First-principles data

rVV10 run on h-BN (P63/mmc, #194) finished: lattice constant a = 2.516 Å, density = 2.266 g/cm³, mean distance to the nearest neighbour = 1.452 Å; vs experiment: a = 2.51, c = 6.69 Å (hexagonal, graphite type, 298 K), density 2.27 g/cm³ (hexagonal, theoretical density)
PBE run on 2H-SiC, started as wurtzite finished: energy relative to the P63mc (form 1) structure = 3.29 meV/atom
PET-OMat-S (machine-learned potential) run on YSc2In3N6 (C2) finished: bulk modulus = 164 GPa
WC run on CsCl-type YZn finished: density of states within about 0.2 eV of the Fermi level = 1.162 states/eV per atom, mean Fermi velocity = 2.858 10⁵ m/s